Simulation summary

With TASK, we obtain for interstitial H near the interface of Al2O3 on In-terminated InP(001) (0.3 Å into the InP from interface 2, the lower cation-terminated (001) face of InP against Al2O3, bonded to 1 O at charge +1, bonded to 1 O at charge -1) (remark: one site in one model; includes a wider rearrangement of the stack; the H stays a proton, with its electrons on the stack's own atoms; not converged with the cell's size; the same calculation in HSE06 missed its lab check) a transition level above valence band of InP (0/-1) of 1.78 eV.